Computed values

DFT (r2SCAN) predicts that Ta3C2As (P63/mmc) has an As 4p-band center vs. E$_{F}$ (occupied states) of -4.55 eV. r2SCAN+rVV10 gives Ba$_{2}$Sb$_{2}$Te (I4/mmm, tetragonal) a Te 5s-band center vs. E$_{F}$ (occupied states) of -10.70 eV, a Te 5p electron count per atom (filled states) of 5.4 and a Te 5p-band center vs. E$_{F}$ (occupied states) of -2.40 eV. DFT (r2SCAN) predicts that InNb6S8 (P-3) has a S 3p-band center vs. E$_{F}$ (occupied states) of -4.58 eV. DFT (r2SCAN) gives AlHf$_{4}$C$_{2}$P (P$\bar{6}$m2, hexagonal) a P 3p-band center vs. E$_{F}$ (occupied states) of -3.20 eV. r2SCAN+rVV10 predicts that Np$_{3}$Ag$_{2}$NaS$_{8}$ (R3m, rhombohedral) has a S 3p-band center vs. E$_{F}$ (occupied states) of -2.52 eV. r2SCAN+rVV10 predicts that In8SnBi6 (R-3) has a Sn 5p-band center vs. E$_{F}$ (occupied states) of -2.88 eV, a Bi 6s electron count per atom (filled states) of 1.7, a Bi 6s-band center vs. E$_{F}$ (occupied states) of -10.91 eV, a Bi 6p electron count per atom (filled states) of 3.2 and a Bi 6p-band center vs. E$_{F}$ (occupied states) of -2.95 eV. DFT (r2SCAN) gives GaNa$_{2}$As$_{2}$ (C2/m, monoclinic) an As 4p-band center vs. E$_{F}$ (occupied states) of -2.93 eV. r2SCAN+rVV10 predicts that La$_{3}$P$_{2}$Te (P$\bar{3}$m1, trigonal) has a Te 5s-band center vs. E$_{F}$ (occupied states) of -11.78 eV, a Te 5p electron count per atom (filled states) of 4.5 and a Te 5p-band center vs. E$_{F}$ (occupied states) of -3.47 eV. DFT (r2SCAN) predicts that Sc2SnC (P63/mmc) has a C 2p-band center vs. E$_{F}$ (occupied states) of -2.19 eV. r2SCAN+rVV10 gives UAuBa$_{2}$S$_{5}$ (Cmc2$_{1}$, orthorhombic) a U 5f-band center vs. E$_{F}$ (occupied states) of -1.19 eV, a S 3p electron count per atom (filled states) of 4.8 and a S 3p-band center vs. E$_{F}$ (occupied states) of -2.60 eV. DFT (r2SCAN) predicts that AlMn$_{2}$YC (Cmcm, orthorhombic) has a C 2p-band center vs. E$_{F}$ (occupied states) of -3.33 eV. r2SCAN+rVV10 predicts that Bi$_{4}$As$_{3}$S (Pm, monoclinic) has an As 4p-band center vs. E$_{F}$ (occupied states) of -3.33 eV, a S 3p electron count per atom (filled states) of 4.6 and a S 3p-band center vs. E$_{F}$ (occupied states) of -3.99 eV.